Simulation summary

r2SCAN meta-GGA predicts that trigonal PtNaKF6 [P312] has a hole mass (in the ab plane) of 23 m_e and a hole mass (along c) of 18 m_e. r2SCAN meta-GGA predicts that hexagonal MnTaGe [P-62m] has a quadrupole coupling size (Mn) of 3.10 MHz and a highest NQR line (Mn) of 0.901 MHz. r2SCAN meta-GGA predicts that cubic Zn6AuPtBa2 [Fm-3m] has a volume of 23.8 Å³/atom. r2SCAN+rVV10 predicts that rhombohedral GaYRb2Cl6 [R-3] has an energy above hull of 82 meV/atom, a cohesive energy of 3.87 eV/atom and a density of 2.91 g/cm³. r2SCAN+rVV10 gives tetragonal UCl4F [I4/m] a nearest neighbours (U–F) of 2.23 Å and a nearest neighbours (U–Cl) of 2.47 Å. r2SCAN meta-GGA predicts that monoclinic Al3Cr4W2C3 [C2/c] has a states at the Fermi level per eV per atom of its element (W 5d) of 0.56, a states at the Fermi level per eV per atom of its element (Cr 3d) of 0.96, a states at the Fermi level per eV per atom of its element (Al 3p) of 0.095 and a states at the Fermi level per eV per atom of its element (C 2p) of 0.094. r2SCAN+U gives Ta3Mo(PO4)6 [R3] an electron density of states mass of 7.5 m_e, an effective density of conduction states at 300 K of 5.2e+20 per cm³, a distance to the next conduction band of its spin of 0.00 eV, a distance to the conduction bottom of the other spin of 0.01 eV, a hole density of states mass of 20 m_e and an effective density of valence states at 300 K of 2.3e+21 per cm³. r2SCAN meta-GGA gives rhombohedral BiNa6RbO6 [R-3m] a mean Bader basin volume (Rb) of 27.9 Å³, a mean Bader basin volume (Na) of 8.6 Å³, a mean Bader basin volume (Bi) of 13.6 Å³ and a mean Bader basin volume (O) of 18.8 Å³. r2SCAN + spin-orbit coupling predicts that NaScAs2O7 [C2] has a valence spin splitting of 1 meV and a conduction spin splitting of 0.00 meV. r2SCAN+U shifted to the HSE06 gap predicts that triclinic CoCaSrO4 [P-1] has a refractive index at long wavelengths of 1.97, an electronic permittivity of 3.88, a refractive index at 589 nm of 2.06, a birefringence at long wavelengths of 0.111, a birefringence at 589 nm of 0.131 and a Abbe number of 12. r2SCAN meta-GGA gives LiCuPu2O2Se2 [P-4m2] a sizes of spin moments (with spin-orbit coupling, Pu) of 4.18 μB and a net spin moment (with spin-orbit coupling) of 9.67 μB per formula unit. r2SCAN+rVV10 predicts that tetragonal CeOI [P4/nmm] has a magnetisation of 0.15 T. r2SCAN meta-GGA gives tetragonal Ga2Pt4Y [P42/mnm] an interband ε2 (3 eV) of 13 and an interband ε2 (5 eV) of 6.7. r2SCAN meta-GGA predicts that tetragonal Pd2NiCo [P4/mmm] has a permittivity at 633 nm (ε1) of -14 and a permittivity at 633 nm (ε2) of 24. r2SCAN meta-GGA gives tetragonal ScBi2O4F [P4/mmm] an electrons per atom (filled shells, Bi 6s) of 1.7, a band centre from the valence band top (filled shells, Bi 6s) of -8.19 eV, an electrons per atom (filled shells, Bi 6p) of 1.4, a band centre from the valence band top (filled shells, Bi 6p) of -3.54 eV, an electrons per atom (filled shells, Sc 3d) of 1.1 and a band centre from the valence band top (filled shells, Sc 3d) of -2.93 eV. r2SCAN meta-GGA predicts that tetragonal Zn4Zr3Mg [I4/mmm] has a mean Bader basin volume (Mg) of 6.0 Å³, a mean Bader basin volume (Zr) of 17.0 Å³ and a mean Bader basin volume (Zn) of 21.5 Å³. r2SCAN meta-GGA predicts that tetragonal GaRuFeHf [I-4m2] has a plasma frequency of 1.63 eV, a rms Fermi velocity of 2.88 ×10⁵ m/s, a resistivity times mean free path of 67.4 ×10⁻¹⁶ Ω m², a lowest plasma frequency of 1.08 eV, a highest plasma frequency of 1.85 eV and a resistivity times mean free path along best axis of 53.2 ×10⁻¹⁶ Ω m². r2SCAN meta-GGA predicts that AgH2As3O9 [P-1] has an electron density of states mass of 0.43 m_e, an effective density of conduction states at 300 K of 7.2e+18 per cm³, a distance to the next conduction band of 1.86 eV, a hole mass of 14 m_e, a hole density of states mass of 14 m_e and an effective density of valence states at 300 K of 1.3e+21 per cm³. r2SCAN meta-GGA gives tetragonal PtPdTaTi [P4mm] a width of hyperbolic range of 0.00 eV and a mean interband ε2 from 800 to 2500 nm of 39. r2SCAN meta-GGA gives orthorhombic In3ZnSc2 [Fmmm] a resistivity times mean free path along worst axis of 19.1 ×10⁻¹⁶ Ω m². r2SCAN meta-GGA predicts that orthorhombic NbZrB3 [Cmcm] has a volume of 10.7 Å³/atom. r2SCAN meta-GGA predicts that Na3Mn2InS6 [P-1] has a volume of 19.6 Å³/atom. r2SCAN meta-GGA gives hexagonal SnCuTm [P63/mmc] a colour CIELAB (L*) of 77, a colour CIELAB (a*) of 6, a colour CIELAB (b*) of 18 and a colour CIELAB (C*) of 19. r2SCAN meta-GGA predicts that Cr2FeCo9 [P4/mmm] has an electrons per atom (filled shells, Cr 3d) of 5.0, a band centre from the Fermi level (filled shells, Cr 3d) of -2.87 eV, an electrons per atom (filled shells, Fe 3d) of 6.7, a band centre from the Fermi level (filled shells, Fe 3d) of -3.08 eV, an electrons per atom (filled shells, Co 3d) of 7.8 and a band centre from the Fermi level (filled shells, Co 3d) of -2.72 eV.